Simulation summary

ScAl2GaO6 (space group Cm); MACE-MPA-0 (machine-learned potential) (remark: doubtful: the cell and its end members may not have kept one structure); ScGa3O6–ScAl3O6 mixing energy (Cm endmembers as reference): 15.22 meV per atom